Calculated properties

Compound, Symmetry, Case, Theory, Remark, Result
magnesium zinc oxide (MgZnO2), P3m1, under biaxial strain of +1.6% in the (0001) plane, GGA-PBE, -, atomic volume 12.5 Å3/atom
GeSSe, -, "two-dimensional structure, strained -3% along both in-plane axes", DFT-LDA, -, average in-plane stress (tensile positive) -3.166 N/m
NbSiAs, P4/nmm, -, MACE-MPA-0 (machine-learned potential), -, formation energy from the elements -0.61 eV atom⁻¹
In4NPAs2, Cm, -, DFT-LDA, doubtful: it includes the strain energy of another functional's geometry, formation energy from the elements -0.06 eV atom⁻¹